DFT results

S-site Re in free-standing 2H-MoS₂ single layer by DFT-HSE06 (remark: such sites, shapes and spins missed their lab check) -> d(Re–Mo) to the nearest neighbour at q = -1 2.62 angstrom, q_Bader(Re), charge state -1 0.25 e